[r²SCAN] orthorhombic Th₄PdPt₃ (Pmm2): Fermi-level density of states g(EF) in the presence of SOC = 0.59 per eV per atom
[r2SCAN+rVV10] monoclinic La₆Ir₂SeS₃ (C2/m): Fermi-level density of states g(EF) in the presence of SOC = 0.54 per eV per atom
[r2SCAN+rVV10] monoclinic BaPt₂BiSb (P2₁/m): Fermi-level density of states g(EF) in the presence of SOC = 0.53 per eV per atom
[r²SCAN] hexagonal SrCuSn (P6̄m2): Fermi-level density of states g(EF) in the presence of SOC = 0.41 per eV per atom
[r²SCAN] orthorhombic Ca₆Au₅P (Cmmm): Fermi-level density of states g(EF) in the presence of SOC = 0.40 per eV per atom
[r2SCAN+rVV10] Te3Se (Im-3m): Fermi-level density of states g(EF) in the presence of SOC = 0.53 per eV per atom
[r2SCAN+rVV10] orthorhombic Sr₂In₃Bi₃ (Pmmm): Fermi-level density of states g(EF) in the presence of SOC = 0.38 per eV per atom
[r²SCAN] cubic TiTaFe₄ (F4̄3m): Fermi-level density of states g(EF) in the presence of SOC = 0.69 per eV per atom, cohesive energy with SOC = 5.24 eV/atom
[r²SCAN] monoclinic TiTa₅C₃ (C2/m): Fermi-level density of states g(EF) in the presence of SOC = 0.42 per eV per atom, cohesive energy with SOC = 7.83 eV/atom
[r²SCAN] YHf3 (P63/mmc): Fermi-level density of states g(EF) in the presence of SOC = 0.72 per eV per atom, cohesive energy with SOC = 5.42 eV/atom
[r²SCAN] cubic Cu₄AgSb (F4̄3m): Fermi-level density of states g(EF) in the presence of SOC = 0.13 per eV per atom
[r²SCAN] CrFe4Pt (F-43m): Fermi-level density of states g(EF) in the presence of SOC = 0.51 per eV per atom, cohesive energy with SOC = 4.58 eV/atom
[r²SCAN] tetragonal MgPt₇As₂ (I4/mmm): Fermi-level density of states g(EF) in the presence of SOC = 0.40 per eV per atom
[r²SCAN] WFe2Pt (I-4m2): Fermi-level density of states g(EF) in the presence of SOC = 0.57 per eV per atom, cohesive energy with SOC = 5.51 eV/atom
[r2SCAN+rVV10] orthorhombic YbUTe₄ (Imm2): Fermi-level density of states g(EF) in the presence of SOC = 1.07 per eV per atom
[r2SCAN+rVV10] trigonal Cr₅Te₈ (P3̄m1): Fermi-level density of states g(EF) in the presence of SOC = 0.31 per eV per atom